Calculated properties

We ran DFT-PBEsol on MnNiLaGe$_{2}$ (F222, no. 22) and found that its net moment is 0.7 μB per atom.
When Al$_{3}$Co$_{4}$Si (Im-3m, no. 229) is calculated with DFT-PBEsol, the net moment is 0.2 μB per atom.
We ran DFT-HSE06 on FeGeN$_{2}$ (P6$_{3}$/mmc, no. 194) and found that its net moment is 0.5 μB per atom.
We ran LDA+U on Co$_{2}$As$_{2}$O$_{7}$ (C2/m, no. 12) (under 15 GPa pressure) and found that its net moment is 0.5 μB per atom.
We ran DFT-PBEsol on NiRh$_{2}$InC (P4/mmm, no. 123) (using the MgRh$_{2}$NiC cell parameters) and found that its net moment is 0.0 μB per atom.
When CuRu$_{2}$Co (P4/mmm, no. 123) is calculated with PBEsol+SOC, the net moment is 0.2 μB per atom.
We ran DFT-HSE06 on VInO$_{2}$ (R-3m, no. 166) ([0001], [1-100] shear strain component = +1.5%) and found that its net moment is 0.5 μB per atom.
We ran DFT-HSE06 on SnMn$_{3}$As (P-4m2, no. 115) and found that its net moment is 0.0 μB per atom.
When MnIr2Al (Fm-3m) (on the lattice of MnCo2Al) is calculated with HISS, the net moment is 1.1 μB per atom.
We ran vdW-DF-C09 on CrBaF$_{6}$ (R-3, no. 148) and found that its net moment is 0.2 μB per atom.
When HfTi2Cu3 (P-3m1) is calculated with DFT-PBEsol, the net moment is 0.4 μB per atom.
We ran DFT-PBEsol on FeB (Cmcm, no. 63) and found that its net moment is 0.6 μB per atom. In experiments on FeB (Pnma), the saturation moment per atom is 0.56 μB (extrapolated to 0 K).
When PtNiF$_{6}$ (R-3, no. 148) ((10-10)-plane biaxial strain: +1.5%) is calculated with r2SCAN+rVV10, the net moment is 0.2 μB per atom. In experiments on unstrained PtNiF6 (LiSbF6 type, R-3), the saturation moment per atom is 0.136 μB (4.2 K, magnetization vs 1/H).
When Cu$_{2}$TiY (P4/mmm, no. 123) (using the YTiRu$_{2}$ cell parameters) is calculated with DFT (LDA), the net moment is 0.0 μB per atom.
We ran DFT-PBEsol on eta-Mn$_{3}$N$_{2}$ ((001)-plane biaxial strain: -1.5%) and found that its net moment is 0.0 μB per atom.
We ran optPBE-vdW on GaMn$_{2}$Si (P4/mmm, no. 123) (using the Mn$_{2}$AlSi cell parameters) and found that its net moment is 0.6 μB per atom.
We ran DFT-PBEsol on Mn$_{2}$STe (Pmn2$_{1}$, no. 31) (under 1.5 GPa pressure) and found that its net moment is 2.3 μB per atom.
We ran DFT (LDA) on Al$_{4}$CuIr$_{2}$Mo (P4mm, no. 99) and found that its net moment is 0.0 μB per atom.
We ran optB86b-vdW on Sc3Co2Ga (P4/mmm) (-3.6% uniaxial strain along [001]) and found that its net moment is 0.1 μB per atom.
We ran DFT-HSE06 on FeInLa$_{2}$O$_{6}$ (R-3, no. 148) (remark: not the ground state) and found that its net moment is 0.5 μB per atom.
When Sn$_{2}$VS$_{5}$Se (P3m1, no. 156) (using the ZrSn$_{2}$S$_{5}$Se cell parameters) is calculated with DFT-PBEsol, the net moment is 0.1 μB per atom.
We ran DFT-HSE06 on VMn$_{3}$Se$_{8}$ (P-3m1, no. 164) and found that its net moment is 0.8 μB per atom.
We ran PBE0 on CuAgCoBr4 (I-4) (+3% uniaxial strain along [110]) and found that its net moment is 0.4 μB per atom.
When In$_{3}$Co$_{2}$Ni (P4/mmm, no. 123) is calculated with rVV10, the net moment is 0.2 μB per atom.